Calculated properties

According to hybrid DFT (HSE06), BeCu₄S₄Te [R3m] has a near-Fermi-level density of states (DOS, window half-width ≈ 0.2 eV) of 0.441 states/eV per atom.
According to WC, BaCu2 [Fd-3m] has a near-Fermi-level density of states (DOS, window half-width ≈ 0.2 eV) of 0.358 states/eV per atom.